Computed values

r²SCAN+rVV10 gives Cu4K2Se9Y4 in No. 12 a shear elastic modulus of 31 GPa and a Young's modulus of 78 GPa. r²SCAN+rVV10, against HSE06's band edges gives a Hg atom occupying an Al lattice site (Hg_{Al}) in CuAu-ordered AlAs2In in No. 115 an acceptor level above the VBM of 0.10 eV and a trap depth of the deepest defect level, relative to the nearest band edge of 0.10 eV. r²SCAN+rVV10 predicts that Ag2HgGeTe2Se2 in C2 has a Wulff shape flatness of 1.17 and an average surface energy of the equilibrium crystal shape of 0.378 J/m². DFT (r2SCAN) gives TbTe4Tl in No. 125 a V/N of 33.9 A^3/atom. DFT (r2SCAN) gives CNb3Sn in No. 63 a bulk modulus B0 of 173 GPa. DFT (r2SCAN) predicts that a (10-10)-oriented AlC2Ta2Ti surface in No. 194 has a work function of 4.12 eV. r²SCAN with the RPA's correction predicts that Co5Ni in No. 189 has a mean energy of a vacancy set including the random-phase approximation correction of 2.23 eV. DFT (r2SCAN) gives a (10-3)-oriented Co2In5Zr4 surface in No. 10 a γ_surf of 1.42 J/m².